First-principles data

K2SnSeTe in P21/m, +2.25% uniaxial strain along [010]; HSE06; distance from selenium to the furthest atom in its first coordination sphere 2.578 angstrom; mean ε_trans -0.469 %
GaSbSe in #8, under an applied pressure of 2 GPa; r2SCAN+rVV10; distance from selenium to the furthest atom in its first coordination sphere 2.469 angstrom; volume strain εV -6.578 %